At the PBE level, the Pt contact to GaP(110) with 3 monolayers of interfacial BeTe shows an n-type Schottky barrier height of 1.96 eV, a log10 of the midgap density of states of 13.21 per eV and cm², a work of separation of 0.199 J m⁻² and a pinning parameter S of 0.33.
At the PBE level, the Ti contact to InP(110) with 3 monolayers of interfacial BeTe shows an n-type Schottky barrier height of -0.0347 eV, a work of separation of 1.03 J m⁻² and a pinning parameter S of 0.33.
According to LDA, the Ti contact on GaP(110) with 2 monolayers of Si in between has an n-type Schottky barrier height of 1.61 eV, a log10 of the midgap density of states of 13.84 per eV and cm² and a work of separation of 3.02 J m⁻².
According to LDA, the Ti contact to GaP(110) with 2 monolayers of interfacial MgS has an n-type Schottky barrier height of 1.78 eV, a log10 of the midgap density of states of 13.05 per eV and cm² and a work of separation of 1.53 J m⁻².
According to r²SCAN, Ca3Si5 on Si, 1/3 P in plane 2, doped to 2.5 × 10²⁰ cm⁻³ has an n-type Schottky barrier height of -0.0915 eV, a depth of the Fermi level in the slab's own bands of 0.091 eV, a log10 of the n-type specific contact resistance of -9.39 Ω cm² and a log₁₀ ρ_c,p of -7.68 Ω cm².
According to r²SCAN, the Ag contact to GaAs(110) with 3 monolayers of interfacial BeTe has an n-type Schottky barrier height of 0.868 eV.
At the LDA level, Ca on 2-plane MgS on GaP(110) shows an n-type Schottky barrier height of 1.51 eV, a log10 of the midgap density of states of 13.11 per eV and cm², a work of separation of 1.50 J m⁻² and a pinning parameter S of 0.26.
At the r²SCAN level, Pd on H-terminated 2-atomic-layer Si on GaAs(110) shows an n-type Schottky barrier height of 1.11 eV.